Calculated properties

When LiSrZnF<sub>6</sub> (P312) (+1.5% biaxial strain in the (0001) plane) is calculated with HISS (remark: without LO-TO splitting), the highest zone-center phonon is 442 cm-1.